Simulation summary

Task: estimate the r2SCAN result for Ag4SiSe4 (#215).
Answer: heat of formation -0.2 eV/atom